First-principles data

crystal & theory & result \\
\hline
CoSi$_2$–Si junction (type B, Al fraction 1/3 in atomic layer 1, doping density N = 2.4 × 10²⁰ cm⁻³) & PBEsol interface lineup with HSE06 bulk band edges including spin-orbit coupling & electron barrier 0.764 eV \\
NiSi$_2$/Si (type A, doping 3 × 10²⁰ cm⁻³) & VASP (PBE) & electron barrier 0.312 eV; Fermi level's depth in the slab's own bands 0.00 eV; log10 of the p-type contact resistivity -8.88 Ω cm² \\